{"compound": "LaBO3", "space_group": "P212121", "experimental value": "LaBO3 (high-temperature monoclinic, P21/m): density 5.12 g/cm³ (X-ray density)", "method": "PBE", "density [g/cm³]": 5.54, "energy above competing phases [meV/atom]": 74, "cohesive energy [eV/atom]": 6.98}
{"compound": "Na2CdSbS4", "space_group": "P2", "method": "r2SCAN", "density [g/cm³]": 3.60, "cohesive energy [eV/atom]": 3.02}